Calculated properties

compound  symmetry  case  method  remark  result
LaAg2Al2  P4/nmm  (100) surface, 6.6 Å film  PET-MAD-S 1.6 (machine-learned potential)  -  surface energy 1.23 J/m²
silver palladium zinc silicide (AgPdZnSi<sub>2</sub>)  C2, no. 5  -  optB88-vdW  doubtful: it includes the strain energy of another functional's geometry  energy of mixing from Pd2ZnSi2 and Ag2ZnSi2 in the C2/m structure 5.553 meV/atom
hafnium nitride (Hf<sub>4</sub>N<sub>3</sub>)  R3m, no. 160  -  DFT-r2SCAN  doubtful: the average over energy may be far from the value at the Fermi level itself, and can even change the other way  density of states within about 0.4 eV of the Fermi level 0.412 states/eV per atom
Mn<sub>5</sub>Fe intermetallic  Cmmm, no. 65  (100) surface plane, thickness t = 10.5 Å  DFT-PBEsol  doubtful  mean distance to the nearest neighbour 2.391 Å; distance between the film's outermost nuclei 8.929 Å; shortest distance between two atoms 2.313 Å
IrPt<sub>4</sub>Pd<sub>3</sub> intermetallic  I4/mmm, no. 139  (100) surface plane, thickness t = 5.8 Å  DFT-r2SCAN  -  surface energy 2.10 J/m²
ordered Hf<sub>1.5</sub>Ti<sub>0.5</sub>Ni<sub>2</sub>GaBi  C2, no. 5  -  DFT-HSE06  doubtful  computed band gap 0.54 eV
BaCaSn intermetallic  Pnma, no. 62  (010) surface plane, thickness t = 7.9 Å  HISS  doubtful: it includes the strain energy of another functional's geometry  surface energy 0.70 J/m²
ordered Cd<sub>0.25</sub>Zn<sub>0.75</sub>S<sub>0.5</sub>Te<sub>0.5</sub>  Pm, no. 6  neutral tellurium antisite on the cadmium site (Te<sub>Cd</sub>), 32-atom supercell, referenced to the pure elements  DFT-HSE06  -  defect formation energy 2.72 eV
AgZn4  I4/m  (110) surface, 13.0 Å film  DFT-HSE06  doubtful: it includes the strain energy of another functional's geometry  surface energy 0.96 J/m²
Y<sub>4</sub>Zn<sub>3</sub>Sn intermetallic  R-3m, no. 166  cadmium-for-tin substitution (Cd<sub>Sn</sub>), 25% Cd doping  WC  -  density of states within about 0.4 eV of the Fermi level 0.762 states/eV per atom
Ti<sub>2</sub>WAl intermetallic  P4/mmm, no. 123  zinc-for-aluminum substitution (Zn<sub>Al</sub>), substitution level 1/8  MACE-MPA-0 (machine-learned potential)  -  substitution energy 0.53 eV
SrCa<sub>2</sub>Zn<sub>9</sub> intermetallic  C2/m, no. 12  magnesium-for-zinc substitution (Mg<sub>Zn</sub>) (site 3 of 3), substitution level 1/27  PET-OMat-S (machine-learned potential)  -  substitution energy 0.22 eV
tin selenide (SnSe<sub>3</sub>)  P2<sub>1</sub>/m, no. 11  (100) surface plane, thickness t = 16.8 Å  DFT-r2SCAN  -  ionization potential 4.70 eV
delafossite ScCuO2  R-3m  Fe substituting for Cu, 1 in 7  vdW-DF  -  net spin moment of the cell 3 μB; largest spin moment on one atom 2.878 μB
C15 TaCo<sub>2</sub>  -  titanium-for-cobalt substitution (Ti<sub>Co</sub>), 6.25% Ti doping  DFT-r2SCAN  -  lattice constant a 6.800 Å; mean distance from the doped site to its 6 nearest neighbours 2.425 Å; change in volume per atom 1.976 %
Co<sub>6</sub>Pd intermetallic  I4/mmm, no. 139  -  r2SCAN+rVV10  doubtful: it includes the strain energy of another functional's geometry  energy of formation 0.01 eV per atom